Computed values

Q: What does DFT-r2SCAN give for La6 Pd13 Zn4 [#229]?
A: The heat of formation is -0.83 eV/atom.

Task: estimate the DFT-r2SCAN result for ordered In0.25Ga0.75Se [#6].
Answer: heat of formation -0.67 eV/atom

Task: estimate the r²SCAN+rVV10 result for Al1 Co1 Fe1 Ti1 [#216].
Answer: heat of formation -0.47 eV/atom

Q: What does DFT-HSE06 give for monoclinic Lu4Al2O9?
A: The heat of formation is -3.49 eV/atom.

Q: What does r²SCAN+U give for quadruple perovskite SrCu3Sn4O12?
A: The heat of formation is -1.76 eV/atom.

Q: What does DFT-r2SCAN give for O19 Sr8 V6 [#47]?
A: The heat of formation is -3.00 eV/atom.

Q: What does DFT-r2SCAN give for Ni4 Pt4 V1 [#139]?
A: The heat of formation is -0.28 eV/atom.

Task: estimate the DFT-r2SCAN result for Ba1 O4 Tb2 [#62].
Answer: heat of formation -3.59 eV/atom

Task: estimate the DFT-r2SCAN result for Mn1 Pd5 [#189].
Answer: heat of formation -0.23 eV/atom

Q: What does PBE0 give for Ba16 Hf7 Mn1 O32 [#123]?
A: The heat of formation is -3.14 eV/atom.

Task: estimate the DFT-PBEsol result for B1 Hf1 Rh3 [#221].
Answer: heat of formation -0.78 eV/atom

Q: What does r²SCAN+rVV10 give for N1 Sb1 [#36] (spin-restricted)?
A: The heat of formation is 0.30 eV/atom.